indium gallium aluminum antimonide InGa5AlSb7 (#160) by HSE06 => calculated band gap 0.59 eV